First-principles data

HSE06 on r2SCAN geometries predicts that Si-site Ni at the 90° C-core Shockley partial in cubic SiC in F$\bar{4}$3m, #216 (Burgers vector 1/6⟨112⟩, line along ⟨110⟩, glide plane (111), core structure: glide set, with the double-period reconstruction, one defect per 12.3 Å of line) (remark: the same calculation in r2SCAN missed its lab check in Si) has an E$_b$ to the dislocation (E$_b$ > 0 attractive), E$_F$ − E$_{VBM}$ = 0.55 eV of 1.51 eV and an E$_b$ to the dislocation (E$_b$ > 0 attractive), E$_F$ − E$_{VBM}$ = 2.23 eV of 1.26 eV.